When C14H4I6N4 in P-1 is calculated with r²SCAN+D3(BJ), the formation enthalpy is 0.1 eV per atom. When ZrNbSi in P-62m is calculated with HSE06, the formation enthalpy is -0.8 eV per atom. When GaAl3P3As in Pm is calculated with r2SCAN, the formation enthalpy is -0.7 eV per atom. When Li2PtIn in F-43m is calculated with PBEsol, the formation enthalpy is -0.6 eV per atom. We ran PBEsol on CuBSSe in Cc and found that its formation enthalpy is -0.3 eV per atom. When Ba4Ga in I4/m is calculated with r²SCAN+SOC, the formation enthalpy is -0.2 eV per atom. When KRuF2Cl2 in P4/mmm is calculated with mBEEF (remark: doubtful: it includes the strain energy of another functional's geometry), the formation enthalpy is -1.7 eV per atom. We ran PBEsol on In2PSb in P-4m2 and found that its formation enthalpy is 0.1 eV per atom. We ran r²SCAN+rVV10 on TaNbPt4 in P-3m1 (remark: doubtful: it includes the strain energy of another functional's geometry) and found that its formation enthalpy is -0.2 eV per atom. When Ru2MoNiAl4 in P4mm is calculated with PET-OMat-S (machine-learned potential), the formation enthalpy is -0.5 eV per atom. When Zr3VSi4C8 in P1 is calculated with optB88-vdW (remark: doubtful: it includes the strain energy of another functional's geometry), the formation enthalpy is -0.1 eV per atom. When HfZr2Ni4Ge4 in Immm is calculated with r²SCAN+rVV10, the formation enthalpy is -0.7 eV per atom. When Fe3NiN4 in P-43m is calculated with PBEsol (remark: doubtful: two programs disagree under PBEsol), the formation enthalpy is -0.1 eV per atom. When NaIBr2 in R-3m is calculated with HSE06, the formation enthalpy is -1.0 eV per atom. In experiments on HfB2 (P6/mmm), the formation enthalpy is -336.2 kJ/mol (hexagonal). We ran WC on AlB2-type HfB2 in P6/mmm and found that its formation enthalpy is -1.1 eV per atom. We ran AM05 on CsZn2I5 in C2 and found that its formation enthalpy is -1.0 eV per atom. When Ti2Ta3Hf3 in Immm is calculated with r2SCAN, the formation enthalpy is 0.2 eV per atom. We ran r2SCAN on La6IrO12 in R-3 and found that its formation enthalpy is -3.2 eV per atom. We ran HSE06 on CoPt5 in Amm2 (remark: doubtful: it includes the strain energy of another functional's geometry) and found that its formation enthalpy is -0.2 eV per atom. When Ca3SO6 in R-3 is calculated with WC, the formation enthalpy is -2.5 eV per atom. We ran MACE-MPA-0 (machine-learned potential) on Pt3IrGe4 in C2/m and found that its formation enthalpy is -0.3 eV per atom. We ran r2SCAN on trirutile ZnTa2O6 and found that its formation enthalpy is -2.8 eV per atom. We ran rev-vdW-DF2 on Sr2CN2H2 in P-3m1 and found that its formation enthalpy is -0.8 eV per atom. When FeSbO4 in I4_1md (spins ferromagnetic) is calculated with mBEEF (remark: doubtful: it includes the strain energy of another functional's geometry), the formation enthalpy is -1.6 eV per atom.